DFT results

Calculations on a Pt-for-Ag substitution (6-fold site) in Y-Ag compound YAg5 [F-43m] (1/20 substitution) with r2SCAN+SOC (remark: doubtful: it includes the strain energy of another functional's geometry) yield a substitution energy E_sub of -1.0 eV.

With PBEsol, we obtain for a Ge-for-Al substitution (next to 8 Al and 4 W) in Ti-W-Ag-Al compound Ti2WAgAl8 [P4mm] (1/16 substitution) a substitution energy E_sub of 0.6 eV.

Calculations on an As-for-Po substitution (6-fold site) in RaPo3 [P4/mbm] (1/24 substitution) with PBEsol yield a substitution energy E_sub of 1.0 eV.

Calculations on an In-for-Ga substitution (next to 2 Ga and 1 Zn) in Y-Zn-Ga compound Y3Zn2Ga4 [C2/m] (1/12 substitution) with HSE06 yield a substitution energy E_sub of 0.5 eV.